PET-MAD-S 1.6 (machine-learned potential) gives hexagonal ClFPb (#194) (+1% uniaxial strain parallel to [0001]) a strain energy of 0.243 meV/atom and a uniaxial stress σ (positive in tension) of 0.364 GPa. PET-OMAD-S (machine-learned potential) predicts that tetragonal HfPd2 (#139) (+2.4% isotropic strain within the (001) plane) has a strain energy of 13.34 meV/atom and an average in-plane stress (tensile positive) of 5.252 GPa. PBE gives orthorhombic GePt2Si (#31) (-0.75% isotropic strain within the (010) plane) a strain energy of 1.219 meV/atom and an average in-plane stress (tensile positive) of -1.489 GPa. MACE-MPA-0 (machine-learned potential) predicts that hexagonal FeNi2Pt (#187) (+1.2% uniaxial strain parallel to [1-100]) has a strain energy of 0.996 meV/atom and a uniaxial stress σ (positive in tension) of 2.146 GPa. r²SCAN+rVV10 predicts that orthorhombic Br2Pb (#64) (+2% isotropic strain within the (001) plane) has a strain energy of 2.410 meV/atom and an average in-plane stress (tensile positive) of 0.551 GPa. PET-OMat-S (machine-learned potential) predicts that Pb3ZrHfSnO9 (Pm) (+0.5% uniaxial strain along [100]) has a strain energy of 0.159 meV/atom and a uniaxial stress σ (positive in tension) of 0.693 GPa. PBE+D3(BJ) gives orthorhombic Au2BrI (#38) (-2% isotropic strain within the (010) plane) (remark: doubtful) a strain energy of 9.501 meV/atom. PET-OMat-S (machine-learned potential) gives Sc5InAlN7 (Cm) (-0.8% biaxial strain in the (001) plane) a strain energy of 2.013 meV/atom and an average in-plane stress (tensile positive) of -3.572 GPa.